{"compound": "freestanding ZrO2 membrane with (110) faces and 8 cation layers, derived from the polar oIII polymorph (Pca2_1)", "system": "top and bottom surfaces each with 4 adsorbed H2O per 37 Å² cell, polar direction c", "method": "one-shot HSE06 on r²SCAN+rVV10 orbitals and geometries", "remark": "not checked against measurements; some molecules are loosely bound and turn easily; sensitive to the arrangement of H; the k-mesh can miss a band edge", "ionisation energy (mean of both faces) [eV]": 7.61, "mean electron affinity of the two faces [eV]": 1.85, "calculated band gap (counting any surface states) [eV]": 5.75}
{"compound": "a free-standing (110) film of 6 cation layers cut from tetragonal (P42/nmc) HfO2", "system": "indexed on a 3.6 × 3.6 × 5.2 Å cell, at +3% biaxial strain, bare, held to its symmetry", "method": "HSE06 on r²SCAN+rVV10 geometries", "remark": "not checked against measurements; keeps its phase only while its symmetry is held; the k-mesh can miss a band edge", "ionisation energy (mean of both faces) [eV]": 7.80, "mean electron affinity of the two faces [eV]": 3.03, "calculated band gap (counting any surface states) [eV]": 4.77}